Simulation summary

formula & space group & case & experimental value & method & remark & result \\
\hline
Ba$_2$Ca$_3$Mg$_2$ (001) & Cmmm & half a layer of CaMg$_2$ termination above Ba$_2$Ca$_2$ & - & r2SCAN meta-GGA & - & surface energy 0.5 J/m2 \\
Li5TaO5 & C2/m & (110) surface, ending in half a plane of O over Li, from the bulk band edges & - & HSE06 hybrid DFT & - & ionization energy 6.7 eV \\
YOF (yttrium oxyfluoride) & P2$_1$/c & F$_{\mathrm{i}}$ center & - & HSE06 hybrid DFT & further charges may be stable & transition level above valence band (0/-1) 0.76 eV; transition level below conduction band (0/-1) 5.89 eV \\
Mg2Pt & I4/mcm & dilute As solute & - & r2SCAN meta-GGA & it replaces Pt; with a chemical potential of -1.69 eV for the replaced atom & heat of solution from its element 0.02 eV \\
Ba$_2$P$_2$Se$_6$ (barium hexaselenohypodiphosphate) & P2$_1$/c & Br$_{\mathrm{Se}}$ center, on the 4e position, fractional coordinates 0.33, 0.52, 0.26 & - & r2SCAN+rVV10 with HSE06 band edges & - & transition level above valence band (+1/0) 1.41 eV; transition level below conduction band (+1/0) 1.72 eV; transition level above valence band (0/-1) 1.59 eV; transition level below conduction band (0/-1) 1.54 eV \\
B2 cesium chloride (110) & - & CsCl termination above CsCl, from the bulk band edges & CsCl (Pm-3m): ionisation energy 7.71 eV (photoelectric threshold) & HSE06 hybrid DFT & - & ionization energy 6.6 eV \\
spinel CuIn$_5$S$_8$ (100) & - & half a layer of Cu termination above 2 S, from the bulk band edges & - & r2SCAN meta-GGA & - & electron affinity 5.2 eV \\
tetragonal Rb2TeI6 & P4/mnc & (112) surface, ending in half a plane of I over half a plane of I and I, from the bulk band edges & - & HSE06 hybrid DFT & - & ionization energy 6.4 eV \\
HfTaSn (110) & I4/mmm & half a layer of Ta termination above HfSn & - & r2SCAN meta-GGA & - & outer atoms move out from slab middle (Ta) -0.65 Å \\
CaAl$_4$O$_7$ (calcium dialuminate) & C2/c & Mg$_{\mathrm{Al}}$ center, Wyckoff position 8f (0.12, 0.44, 0.74) & - & r2SCAN with HSE06 band edges & further charges may be stable & emission width at 300 K (electron capture at charge 0) 0.84 eV \\
3C-silicon carbide & - & C$_{\mathrm{Si}}$–C$_{\mathrm{Si}}$ complex & - & r2SCAN meta-GGA & - & binding energy (positive if they attract) (C_Si(0) + C_Si(0) → C_Si–C_Si(0)) -0.03 eV \\
ZnP$_2$S$_6$ & C2/c & Cl$_{\mathrm{S}}$ center, Wyckoff position 8f (0.11, 0.09, 0.59) & - & r2SCAN with HSE06 band edges & - & transition level above valence band (+1/-1) 1.58 eV; transition level below conduction band (+1/-1) 1.47 eV \\